Computed values

| formula | case | functional | remark | result |
|---|---|---|---|---|
| a free-standing (101) film of 8 cation layers cut from polar orthorhombic (Pca21) ZrO2 | polar axis c, with 2 × (O replaced by 2 F) on each face per 37 Å² cell | r2SCAN+rVV10 | not checked against measurements; it may have no barrier to the lower form; only metastable | mean bond length of F bound to 1 cation (at the polarization's negative face) 1.89 Å; mean Bader charge of F bound to 1 cation (at the polarization's negative face) -0.66 e; mean bond length of fluorine with 2 cation neighbours on the negatively polarised face 2.13 angstrom; mean Bader charge q_B of fluorine with 2 cation neighbours at the negatively polarised face -0.78 e; mean bond length of fluorine with 3 cation neighbours on the negatively polarised face 2.37 angstrom; mean Bader charge q_B of fluorine with 3 cation neighbours at the negatively polarised face -0.78 e |
| a-InGaZnO (In:Ga:Zn = 1:3:6) | O atom (bonded to 1 Ga and 3 Zn; 3.34 Å from the defect) at interstitial H (charge -1; as a hydroxyl; nearest metals Zn at 2.4 Å, Zn at 2.4 Å, Zn at 2.6 Å, Zn at 2.7 Å and In at 2.7 Å) | r²SCAN | not checked against measurements; a learned potential made the glass; it may ionize in a larger cell; metals trap two of the electrons, and in HSE06 such forms are almost never as stable as charge +1; without the cell's charged background, about 0.2 eV higher per unit of positive charge; with the core hole its sign may differ | initial-state O 1s binding energy relative to the average for oxygen in the defect-free film -0.05 eV; defect-induced initial-state shift in the O 1s binding energy of the same atom 0.03 eV |